Simulation summary

crystal; symmetry; system; method; remark; result; experiment
(001) Hg3BeTe4 surface; I-42m, tetragonal; slab: large; the study of adsorption in HSE06+D4 (starting from r2SCAN+rVV10's structures); -; CO adsorption energy (HSE06+D4) -0.17 eV; -
BiAl(BO3)2; C2; -; HSEsol; -; "theoretical lowest direct bandgap 5.98 eV; bandgap calculated with spin–orbit coupling (SOC) 5.25 eV; density ρ 4.27 g/cc; ΔE vs. competing phases 52 meV/atom"; -
CaPtZn; Pnma; (100) surface; DFT-r2SCAN; -; E_surf 1.0 J m-2; -
MgBe2Te3; Cmc2_1, orthorhombic; -; the study of doping limits (r2SCAN+rVV10, against HSE06's band edges); -; "p-type dopability limit above the valence band edge -0.45 eV; n-type doping limit below the CBM 1.05 eV"; -
Ca3Mn2O7; Cmc21; -; HSE06, on the structure from r2SCAN, of the electrons alone, at long wavelengths; -; "birefringence magnitude 0.086; refraction index 2.354"; -
HfZrW4; F-43m; -; RPBE; −2.81 eV on another face; oxygen adsorption energy calculated with the RPBE functional -3.04 eV; -
Sc3SbSe2; Immm, orthorhombic; -; DFT-r2SCAN; -; "density ρ 5.20 g/cc; ΔE vs. competing phases 44 meV/atom; E_coh per atom 4.84 eV per atom; density of states at the Fermi energy 0.53 per eV per atom"; -
KGe3As3; Pnma, orthorhombic; -; r2SCANh; -; net magnetic moment μ 0.0 Bohr magnetons per atom; -
(013) ZrNiAs surface; Pnma, orthorhombic; without spin polarization; DFT-r2SCAN; -; E_surf 1.7 J m-2; -
hexagonal GaN; -; -; DFT-r2SCAN; -; r2SCAN electronic dielectric constant 5.43; electronic permittivity = 5.35 (wurtzite, high-frequency)
Ca3BiAs; Pmmn, orthorhombic; C(As); r2SCAN+rVV10, against HSE06's band edges; -; "deepest-level depth for C 0.32 eV; carbon acceptor ionization energy 0.32 eV"; -
ilmenite-type ZnTiO3; R-3, rhombohedral; -; DFT-r2SCAN; without LO-TO splitting; ω_max(Γ) 705 cm⁻¹; -